Simulation summary

DFT-r2SCAN run on Ge: germanium with 3 O added, structure 7c01a7 finished: energy relative to the starting structure = -0.33 eV
DFT-r2SCAN run on AlN: AlN with 1 C, 2 Sc and 1 H added, and 2 Al and 1 N removed, in charge state +1, structure 220cf9 finished: energy relative to the starting structure = -0.97 eV
PBEsol run on MgO: MgO with 2 B, 1 C and 1 O added, and 2 Mg removed, in charge state +1, structure c9e0cf finished: energy relative to the starting structure = -3.50 eV
PBEsol run on Si: the Si(001) surface with 1 F added and 3 Si removed, structure 594d74 finished: energy relative to the starting structure = -0.50 eV
DFT-r2SCAN run on HfO2: the (−111) surface of monoclinic HfO2 with 3 F and 3 H added, structure 9e646b finished: energy relative to the starting structure = -0.65 eV
PBEsol run on SiO2: α-quartz with 1 O and 1 H added, in charge state +1, structure cfa04f finished: energy relative to the starting structure = 0.32 eV
PBEsol run on ZrO2: monoclinic ZrO2 with 1 C added and 3 O removed, in charge state −1, structure d00ffd finished: energy relative to the starting structure = 0.09 eV
PBEsol run on Al2O3: α-Al2O3 with 1 Mg and 2 H added, and 1 Al removed, in charge state +1, structure eb7d6f finished: energy relative to the starting structure = -0.28 eV
PBEsol run on SiC: 4H-SiC with 1 N and 1 H added, structure 77da3e finished: energy relative to the starting structure = -0.27 eV
DFT-r2SCAN run on GaN(10−10) + 1 O + 3 H (structure 401238) finished: energy relative to the starting structure = -0.82 eV
DFT-r2SCAN run on MoS2: monolayer MoS2 with 3 H added and 1 S removed, structure 970cc3 finished: energy relative to the starting structure = -1.18 eV
PBEsol run on TiN: the TiN(001) surface with 1 Al and 2 H added, structure 08f86a finished: energy relative to the starting structure = -7.21 eV
PBEsol run on Cu: the Cu(111) surface with 2 C and 3 O added, structure 0f4217 finished: energy relative to the starting structure = -0.90 eV